First-principles data

According to PBE, PtPdGeSi in Pmn2₁ (-1% uniaxial strain along [001]) has a cell volume per atom of 15.9 Å³/atom.
According to PBEsol, CsLiNb₂O₆ in R32 has a cell volume per atom of 13.0 Å³/atom.